Cd substituting for Ga in intermetallic Li8Rh4AlGa3 in P-43m, #215 (on 1 of 6 sublattice sites) was studied in AM05 (remark: doubtful: it includes the strain energy of another functional's geometry), where its substitution energy equals 1.10 eV.

Zn substituting for Sn (site 3 of 3) in intermetallic Ca2Ag3AlSn4 in C222, #21 (on 1 of 12 sublattice sites) was studied in r2SCAN meta-GGA (remark: doubtful), where its substitution energy equals 0.38 eV.

Within DFT (PBEsol), O substituting for S in Li2CuAsS4 in I-42m (1 in 20) is found to have a substitution energy of -1.76 eV.

Cu substituting for Mg in Ca2MgO3 (calcium magnesium oxide) in P-3m1, #164 (on 1 of 4 sublattice sites) was studied in rVV10 (remark: doubtful: it includes the strain energy of another functional's geometry), where its substitution energy equals 4.81 eV.